At the revPBE level, ordered Cd0.5Hg0.5S0.5Te0.5 in P3m1, No. 156 (-0.8% biaxial strain in the (0001) plane) shows a total energy per atom referenced to zero strain of 0.868 meV per atom and a mean in-plane stress (negative in compression) of -0.518 GPa.

According to PBE, ordered Ga0.5Al0.5 in R-3m, No. 166 (-3% biaxial strain in the (10-10) plane) (remark: doubtful) has a total energy per atom referenced to zero strain of 4.300 meV per atom.

According to PET-OMAD-S+D3(BJ) (machine-learned potential), KY2CuS4 in Cmcm (+1% biaxial strain in the (001) plane, other dimensions held) has a total energy per atom referenced to zero strain of 1.947 meV per atom and a mean in-plane stress (negative in compression) of 1.422 GPa.

At the r2SCAN level, zinc-blende Si0.5Ge0.5 (+0.5% biaxial strain in the (001) plane) shows a total energy per atom referenced to zero strain of 0.542 meV per atom and a mean in-plane stress (negative in compression) of 0.811 GPa.

At the PET-OMAD-S+D3(BJ) (machine-learned potential) level, ordered BiSbSe1.5Te1.5 in Cm, No. 8 (+2.25% shear strain between [001] and [010]) shows a total energy per atom referenced to zero strain of 1.026 meV per atom and a tangential stress of 0.523 GPa.

At the rigid-ion Morse (force field) level, Si2GeO6 in C222, No. 21 (+0.8% uniaxial strain along [100]) shows a total energy per atom referenced to zero strain of 0.352 meV per atom and a longitudinal stress in uniaxial tension (+) or compression (−) of 0.952 GPa.

At the SevenNet-l3i5 (machine-learned potential) level, NiAs-type NiTe in P63/mmc (-1.5% biaxial strain in the (0001) plane) shows a total energy per atom referenced to zero strain of 4.173 meV per atom and a mean in-plane stress (negative in compression) of -2.436 GPa.

According to PET-OMAD-S (machine-learned potential), PdNi6AgIn4 in Pmm2, No. 25 (+2.25% biaxial strain in the (001) plane, other dimensions held) has a total energy per atom referenced to zero strain of 12.91 meV per atom and a mean in-plane stress (negative in compression) of 5.389 GPa.

According to MACE-MPA-0 (machine-learned potential), Co5PdNi in Cm (-2% biaxial strain in the (001) plane) has a total energy per atom referenced to zero strain of 9.326 meV per atom and a mean in-plane stress (negative in compression) of -6.576 GPa.

At the SevenNet-l3i5 (machine-learned potential) level, wurtzite CuCl in P63mc (+1% biaxial strain in the (0001) plane) shows a total energy per atom referenced to zero strain of 0.790 meV per atom and a mean in-plane stress (negative in compression) of 0.652 GPa.

According to PET-OMat-S (machine-learned potential), Fe2Co3Pt3 in P-4m2, No. 115 (+1.5% shear strain between [001] and [100]) has a total energy per atom referenced to zero strain of 1.323 meV per atom and a tangential stress of 2.221 GPa.

At the SevenNet-l3i5 (machine-learned potential) level, Ga4PAsSb2 in Pm (-1.2% uniaxial strain along [100]) shows a total energy per atom referenced to zero strain of 0.591 meV per atom and a longitudinal stress in uniaxial tension (+) or compression (−) of -0.610 GPa.

At the bond-order (force field) level, CdZnTe2 in R3m (-2.25% biaxial strain in the (0001) plane) shows a total energy per atom referenced to zero strain of 6.536 meV per atom and a mean in-plane stress (negative in compression) of -1.610 GPa.

At the r2SCAN level, orthorhombic YBa2Cu3O7 (+3% uniaxial strain along [100]) (remark: doubtful) shows a total energy per atom referenced to zero strain of 4.894 meV per atom.

According to PBEsol, a 2D sheet of ordered InSe0.5S0.5 (+1.2% biaxial strain in its plane) has a total energy per atom referenced to zero strain of 1.564 meV per atom and a mean in-plane stress (σxx + σyy)/2 (negative in compression) of 0.875 N/m.

According to PBEsol, CsRbSnI6 in F-43m, No. 216 (+0.75% uniaxial strain along [111]) has a total energy per atom referenced to zero strain of 0.129 meV per atom and a longitudinal stress in uniaxial tension (+) or compression (−) of 0.138 GPa.